First-principles data

Compound	Space group	System	Method	Remark	net spin moment [μB/atom]	expt.
NaCl-type gadolinium monosulfide	-	(11-20) plane strained biaxially by -1.5%	PBEsol	-	0.00	-
TiCo	P4/nmm	-	PBEsol	-	0.51	-
Mn2As	P4/nmm	spins ferromagnetic	r2SCAN	-	1.82	-
VSnS4	P-3m1	-	r2SCAN	-	0.17	-
cubic perovskite bismuth ferrite	-	-	TPSS	-	0.54	BiFeO3 (perovskite): saturation moment per atom = 0.01 μB (in a saturating field, 5 K, weak ferromagnetism of canted antiferromagnet, epitaxial film, SQUID magnetometry)
Mn2Fe3Ni7	Fmmm	(001) plane strained biaxially by -1%	r2SCAN	-	1.69	-
H2CoO2	P-3m1	-1% biaxial strain in the (0001) plane	r²SCAN+rVV10	-	0.60	-
Sr2HfFeO6	Fm-3m	ferromagnetic configuration	PBE	-	0.20	-
CoCu2	P-3m1	-	TPSS	-	0.49	-
RhCoAs	Pnma	-	PBE	-	0.13	-
FeZnPBr	Pm	-	PBE	-	0.00	-
CrFeHgZn	P4mm	at 4 gigapascals	PBEsol	not the ground state	1.35	-
Y2FeAl3	R-3m	-	optB88-vdW	-	0.34	-
BaFe2PBi	I4mm	-	PBE	-	0.13	-
RhCu	P-6m2	-	PBEsol	doubtful	0.09	-
Ag3Fe	Fm-3m	-	PBE	-	0.76	-
vanadium(III) oxybromide	-	2D sheet, in-plane strain: +1%, biaxial	r2SCAN	-	0.67	-
ZrVAl6	P4/mmm	shear strain of +1.5% between the [110] and [001] directions	PBEsol	-	0.20	-
NaLiFe2Bi2	P4mm	-	PBEsol	-	0.83	-
CrMnP2S6	C2	(001) plane strained biaxially by +0.5%	rev-vdW-DF2	-	0.70	-
SrFe2TiO6	R32	lattice fixed to that of SrAl2TiO6	PBEsol	-	0.59	-
TiWCN	P3m1	-3% [0001] uniaxial strain, lateral dimensions fixed	LDA	-	0.00	-
Fe2CoNi	P4/mmm	-	LDA	-	1.93	-
MgCoF4	Cmmm	-	PBE+U	-	0.50	-
Na2MnSiO5	P4/nmm	-	PBE+U	-	0.00	-
CrTiCN	Pmmm	shear strain of +4.5% between the [010] and [001] directions	r2SCAN	-	0.00	-
Ag2CoGe2O6	Fdd2	-	r2SCAN	-	0.27	-
PtCoPd	Imm2	-	PBEsol	-	0.88	-
VW2MoS8	P-6m2	-	PBE+D3(BJ)	-	0.07	-
AuBe5-type ZrNi5	F-43m	(111) plane strained biaxially by -1.2%	LDA	doubtful	0.10	-
yttrium chromite	R-3c	(0001) plane strained biaxially by -1.5%	LDA	-	0.00	-
FePt2Ni4	R-3m	-	r2SCAN	-	0.99	-